First-principles data

Crystal; Method; Remark; log10 of the HPL rate constant k∞ in s⁻¹ at 200 °C; log10 of the HPL rate constant k∞ in s⁻¹ at 300 °C; log10 of the HPL rate constant k∞ in s⁻¹ at 400 °C
the gas-phase reaction SiH3(NHtBu) → SiH2 + tBuNH2; transition-state theory on ωB97M-V//PBE0-D3(BJ); not checked against measurements; -18.8; -13.2; -9.2
gas-phase reaction BH2(OtBu) → BH + tBuOH; transition-state theory on PBE0-D3(BJ); "not checked against measurements; the saddle lies below the separated products"; -38.5; -28.7; -21.7
gas-phase reaction Li(NEt2) → LiH + EtN=CHMe; transition-state theory on CCSD(T)//PBE0-D3(BJ); "not checked against measurements; the saddle lies below the separated products"; 2.4; 5.2; 6.6
gas-phase reaction Si(OMe)3(O2CH) → SiH(OMe)3 + CO2; transition-state theory on ωB97M(2)//PBE0-D3(BJ); not checked against measurements; -13.1; -8.5; -5.3
gas-phase reaction AlH2(NHMe) → AlH3 + HN=CH2; transition-state theory on ωB97M(2)//PBE0-D3(BJ); "not checked against measurements; the saddle lies below the separated products"; -5.7; -2.4; -0.1
gas-phase reaction V(NHMe)4 → VH(NHMe)3 + HN=CH2; transition-state theory on PBE0-D3(BJ); "not checked against measurements; the saddle lies below the separated products"; -8.8; -4.9; -2.2
gas-phase reaction Sn(OtBu)4 → Sn(OH)(OtBu)3 + Me2C=CH2; transition-state theory on ωB97M(2)//PBE0-D3(BJ); not checked against measurements; -11.7; -7.1; -3.8
gas-phase reaction AlH2Me → AlH + CH4; transition-state theory on CCSD(T)//PBE0-D3(BJ); not checked against measurements; -20.0; -14.0; -9.8